Computed values

[PBEsol] hexagonal BaFe₂Al₉ (P6/mmm), point defect Pt_Fe, on 1 of 4 sublattice sites: substitution energy = -1.53 eV